Computed values

- bare RuAl(110) surface, surface Ru atom (bonded to H, 6 Al and 4 Ru, and to C and N of the adsorbate; 0.2 Å above the adsorbate-free surface's top heavy atom) beside reacted Ta(NMe2)5 (split into C8H24N4Ta (on Al and Ru), C2H5N (on Al and Ru) and H (on Ru)), adsorption density 1.00 nm⁻²: r²SCAN ΔSCF on r²SCAN+rVV10 geometries (remark: its lab check passed, but had no case like this; other products may be lower) Ru 3d5/2 CLS relative to the substrate component 0.96 eV, Ru 3d5/2 XPS shift due to initial-state effects, measured from the substrate's own peak 0.77 eV, Ru 3d5/2 core-level shift from the substrate line (final-state part only) 0.19 eV
- clean Ru(0001), Ru atom (in C10H9Ru; bonded to 8 C, and to 3 Ru of the surface) of reacted RuCp2 (split into C10H9Ru (on Ru) and H (on Ru)), adsorption density 0.99 nm⁻²: r²SCAN ΔSCF on r²SCAN+rVV10 geometries (remark: not checked against measurements; other products may be lower; less sure for a transition metal in a compound) core-level Ru 3d5/2 binding-energy shift (relative to Ru bonded to 10 C in gaseous RuCp2, after adding the adsorbate-free surface's work function) -0.65 eV, initial-state part of the Ru 3d5/2 shift (relative to Ru bonded to 10 C in gaseous RuCp2, after adding the adsorbate-free surface's work function) 2.25 eV, final-state (screening) part of the Ru 3d5/2 shift (relative to Ru bonded to 10 C in gaseous RuCp2, after adding the adsorbate-free surface's work function) -2.90 eV